Simulation summary

crystal & case & functional & remark & ⁶⁷Zn C_Q [MHz] & asymmetry parameter η of the electric field gradient tensor \\
\hline
amorphous InGaZnO₄ with a low mass density of 5.24 g cm⁻³ & Zn atom (bonded to 4 O at 1.91 to 2.06 Å), defect-free quenched configuration #4 & r2SCAN & such values missed their lab check; a learned potential made the glass & 21.3 & 0.76 \\